the reaction Co(CO)4* → Co(CO)3* + CO* on Co(0001) by rev-vdW-DF2 (remark: it probably has a faster way to split; further bonds break past the saddle) => TS Co···O distance (bond cleavage) 2.48 Å, imaginary frequency of the transition state (magnitude, rigid slab) 75 cm-1, q_ads(TS), net Bader charge -1.50 e, ΔE_ZPE‡ for the forward reaction 0.00 eV
reaction Co(acac)* → Co* + acac* on Al/Co-terminated CoAl(110), acac: acetylacetonate by rev-vdW-DF2 (remark: DFT didn't follow the whole path) => TS Co···O distance (bond cleavage) 2.41 Å, imaginary frequency of the transition state (magnitude, rigid slab) 65 cm-1, q_ads(TS), net Bader charge -1.44 e, ΔE_ZPE‡ for the forward reaction -0.01 eV